Calculated properties

| Compound | Method | Result |
|---|---|---|
| gaseous CH3CH(CH3)NCHCHNH | PBE0-D3(BJ) | shortest C-H distance 1.090 Å; longest C-H distance 1.10 Å; shortest C-C distance 1.470 Å; longest C-C distance 1.52 Å; shortest C-N distance 1.260 Å; longest C-N distance 1.45 Å |
| gaseous cyclo[CH2CHCHCH2CHCHCHCH] | PBE0-D3(BJ) | shortest C-H distance 1.090 Å; longest C-H distance 1.10 Å; shortest C-C distance 1.330 Å; longest C-C distance 1.51 Å |